DFT results

At the B3LYP level, Ga2NP [P3m1] (remark: doubtful: the k-mesh, or the interpolation on it, may be too coarse) shows a theoretical band gap of 0.48 eV.